| Compound | Space group | measured | Functional | Remark | Energy of formation [eV per atom] |
|---|---|---|---|---|---|
| PtTeSe3S | P1 | - | rVV10 | - | -0.13 |
| AgCl₆Cs₂Ga | Fm3̄m, cubic | - | PET-MAD-S 1.6 (machine-learned potential) | - | -1.64 |
| Al₆Sc₂Zr | P6/mmm, hexagonal | - | HSE | doubtful: it includes the strain energy of another functional's geometry | -0.52 |
| TaRh | P2/m | - | OFR2 | doubtful: it includes the strain energy of another functional's geometry | -0.44 |
| Au₄Zn | R3̄m, rhombohedral | - | TM | doubtful: it includes the strain energy of another functional's geometry | -0.05 |
| Br₂Cl₄Tl₂W | C2/m, monoclinic | - | MS0 | doubtful: it includes the strain energy of another functional's geometry | -0.77 |
| Ag₃Sn | Cmcm, orthorhombic | Ag3Sn (Pmmn): formation enthalpy = -16.8 kJ/mol (298 K) | r2SCAN+SOC | doubtful: it includes the strain energy of another functional's geometry | 0.09 |
| Ba2SiO2S2 | P21/m | - | r²SCAN | - | -2.58 |